Computed values

gaseous HfHCl3⁺, doublet, cation of: trichlorohydridohafnium
functional: ωB97X-D3(BJ)
zero-point vibrational energy: 0.237 eV
lowest harmonic vibrational frequency: 30 1/cm
ω_max (harmonic): 1368 1/cm

Pb2ZrTiO6 in R3m, Ce on Pb's site, on the 3a site with 9 O neighbours at a mean 2.77 Å, with the pure elements as reservoirs
functional: rev-vdW-DF2 with HSE06 band edges
remark: not checked against measurements
E_form (EF at midgap): -5.26 eV
thermodynamically stable charge state at EF = E_VBM + Eg/2: 1 e

one added water molecule (whole or as two hydroxyls) in amorphous In-Ga oxide (In:Ga = 2:1), at a site beside a void where it rests at charge 0 as two hydroxyls, with O bonded to Ga at 2.00 Å, In at 2.18 Å, In at 2.24 Å, and O bonded to In at 2.27 Å, In at 2.27 Å, In at 2.39 Å, Fermi level at the conduction band minimum, against water vapour
functional: HSE06 (relaxed in HSE06)
remark: a learned potential made the glass; not checked against measurements, and a related check on crystals missed; without dispersion; one site in one model; the glass itself moved as HSE06 relaxed it
formation energy of the defect in the 0 charge state: -0.71 eV

gas-phase dissociative ionization e⁻ + ZnCl(NEt2) → Zn(NEt2) + Cl⁺ + 2 e⁻
functional: PBE0-D3(BJ)//ωB97X-D3(BJ)
remark: not checked against measurements
0 K thermochemical limit for the reaction: 17.59 eV

atomic O adsorbed on Ni/Si-terminated NiSi(010) (axes b < a < c)
functional: RPBE//rev-vdW-DF2
remark: the same calculation in rev-vdW-DF2 missed its lab check
reaction energy of formation from gaseous H2O and gaseous H2: -0.88 eV

H-terminated Si(100)-(2×1), one H per dimer atom, etch step (*Si)2(*SiH)SiH + Br2(g) → (*Si)2SiHBr + *SiHBr (Br2 breaking the Si-Si dimer bond), 1.18 nm² cell
functional: transition-state theory on rev-vdW-DF2//r2SCAN+rVV10
remark: r2SCAN+rVV10 missed its lab check on barriers; a lower path may exist
log10 of the gas-surface reaction rate per open site in s⁻¹ at 1 Torr and 25 °C, gas phase as the initial state: 1.9
log10 of the gas-surface reaction rate per open site in s⁻¹ at 1 Torr and 250 °C, gas phase as the initial state: 2.1
log10 of the gas-surface reaction rate per open site in s⁻¹ at 1 Torr and 600 °C, gas phase as the initial state: 2.3
log10 of the rate coefficient in s⁻¹ for crossing the activation barrier from the adsorbed state, 25 °C: 6.5
log10 of the rate coefficient in s⁻¹ for crossing the activation barrier from the adsorbed state, 250 °C: 9.1
log10 of the rate coefficient in s⁻¹ for crossing the activation barrier from the adsorbed state, 600 °C: 10.5

aqueous Si-N bond scission in Si(OH)3-N(SiH3)2 (a cluster representing silicon nitride) by HF in the presence of H3O⁺, 3 further explicit waters, etchant at 1 mol/L, its parts already together, associative path
functional: PBE0-D3(BJ)/SMD//B3LYP-D4
remark: this method missed its lab check
Gibbs free energy of the reactant complex relative to the separated reactants at 25 °C: 20.7 kJ mol⁻¹
relative Gibbs free energy of TS1 (Si-F bond forming and 2 H transfers, 25 °C, separated reactants set to zero): 60.2 kJ mol⁻¹
G(adduct intermediate) − G(separated reactants) at 25 °C: 8.6 kJ mol⁻¹
Gibbs free energy change ΔG on going from the separated reactants to the second TS (Si–N scission) at 25 °C: 21.5 kJ mol⁻¹
relative Gibbs energy of the post-reaction complex (25 °C, separated reactants as zero): -28.8 kJ mol⁻¹

gas-phase dissociative ionization e⁻ + VCp2 → VCp + Cp⁺ + 2 e⁻
functional: ωB97M-V//ωB97X-D3(BJ)
remark: not checked against measurements
0 K thermochemical limit for the reaction: 13.44 eV

bare Ru(0001) slab, reaction [C4H4S]* + Ru(tmm)(CO)3 → [C4H4S]Ru(tmm)(CO)2* + CO (Ru(tmm)(CO)3 = tricarbonyl(trimethylenemethane)ruthenium) at a full inhibitor layer of thiophene (bound by thiophene → C4H4S*; 2.5 per nm²), 1.57 nm² cell
functional: rev-vdW-DF2//r2SCAN+rVV10
remark: not checked against measurements; an unconfirmed saddle
ΔETS (vs. separated reactants): 0.06 eV
activation barrier from the adsorbed state: 0.76 eV

pair of neutral Y and Sb atoms in vacuum, lowest electronic state found, relative to the separate atoms
functional: scalar-relativistic LDA
remark: not checked against measurements
interaction energy ΔE_int at 1.3 Å: 73.63 eV
interaction energy ΔE_int at 1.4 Å: 49.71 eV
interaction energy ΔE_int at 1.5 Å: 33.39 eV
interaction energy ΔE_int at 1.6 Å: 21.95 eV
interaction energy ΔE_int at 1.8 Å: 8.623 eV
interaction energy ΔE_int at 2 Å: 1.712 eV

Cl_Si at the CoSi2(111)/3C-SiC(111) coincidence interface with Si termination on both sides, substituting for Si 1.0 Å from the interface plane, one solute atom per 1.10 nm², matched at 9:13 surface cells, rotated by 13.9°, SiC strained by 1.5% and 1.5%
functional: DFT-r2SCAN
remark: not checked against measurements; an idealized interface, with no sites tried inside the SiC
bulk-to-segregation-site energy difference for the solute, substitutional in bulk CoSi2 as reference (negative = exothermic segregation): -1.32 eV

HfO2 (polar orthorhombic, No. 29) doped with Lu and Ta on 6.25% and 6.25% of the cation sites respectively, stress-free, one quasi-random Hf28Lu2Ta2O64 cell
functional: r2SCAN+rVV10
remark: not checked against measurements
Hill bulk modulus, BH: 225 GPa
shear modulus (Voigt–Reuss–Hill average): 119 GPa

amorphous Si28B24N54C8H10 cell representing SiBCN with 8 at.% H, reaction Si-N + HF → Si-F + H-N of one molecule with one Si-N bond, at one 1.8 Å bond picked for a low transition state, with the attacked Si bonded to 3 N and 1 C, and the leaving N to 3 Si at angles of 100° and 107° to the bond
functional: transition-state theory on r2SCAN+rVV10
remark: not checked against measurements; the glass is a bond-switching model; this glass's gap and easiest reactions may be those of defects; the attacked bond doesn't fully break; no tunnelling or back reaction
base-10 logarithm of the unimolecular rate constant in s⁻¹ for reaction of the pre-reactive complex at 400 °C: 7.8
log10 of the reaction rate per bond in s⁻¹ at 400 °C, in equilibrium with the gas at 1 bar: 7.5
base-10 logarithm of the unimolecular rate constant in s⁻¹ for reaction of the pre-reactive complex at 900 °C: 9.6
log10 of the reaction rate per bond in s⁻¹ at 900 °C, in equilibrium with the gas at 1 bar: 6.8

amorphous InGaZnO4, Zn atom (neighbours O at 1.91, 1.97, 2.02 and 2.15 Å; nearest metal Ga at 2.80 Å; 4.22 Å from the defect) at an O vacancy holding one H (charge 0; as H on metal; the missing O was bonded to 2 Ga and 1 Zn; nearest metals Ga at 1.9 Å, Zn at 2.5 Å, Ga at 2.9 Å, Ga at 3.0 Å and In at 3.6 Å)
functional: LAK on r2SCAN geometries
remark: not checked against measurements; a learned potential made the glass; the isotropic part lacks core polarization; this form is never the stable one in HSE06
⁶⁷Zn Fermi contact coupling constant: 11.4 MHz
zinc-67 principal hyperfine parameter A of smallest magnitude: 3.4 MHz
⁶⁷Zn hyperfine coupling Ayy (intermediate-magnitude principal value): 10.3 MHz
⁶⁷Zn HFC tensor principal value of greatest magnitude: 20.5 MHz

non-crystalline In–Ga–Zn oxide with [In]:[Ga]:[Zn] = 1:2:1, O atom (neighbours Ga at 1.82 Å (which has 4 O), In at 2.11 Å (5 O), In at 2.14 Å (4 O); 3.98 Å from the defect) at an O vacancy holding one H (charge 0; as H on metal; the missing O was bonded to 1 In, 1 Ga and 1 Zn; nearest metals Ga at 1.8 Å, In at 2.1 Å, Zn at 2.5 Å, Ga at 2.9 Å and Zn at 3.1 Å)
functional: HSE06 on r2SCAN geometries
remark: a learned potential made the glass; it may ionize in a larger cell; this form is never the stable one in HSE06
local s spin magnetization inside the PAW sphere: 0.012 electrons
spin-up minus spin-down p occupancy of the atom's PAW sphere: 0.042 electrons

Al in Fm-3m, P on Al's site
functional: DFT-PBEsol
remark: this method missed its lab check
formation energy relative to the unstrained crystal at -1.5% hydrostatic volume strain: -20 meV
formation energy relative to the unstrained crystal at +1.5% hydrostatic volume strain: 19 meV
formation energy relative to the unstrained crystal at -2% biaxial strain in the (111) plane: -34 meV
formation energy relative to the unstrained crystal at +2% biaxial strain in the (111) plane: 27 meV
strain-induced shift in formation energy, uniaxial stress along [100], ε = -1%: -1 meV
strain-induced shift in formation energy, uniaxial stress along [100], ε = +1%: 7 meV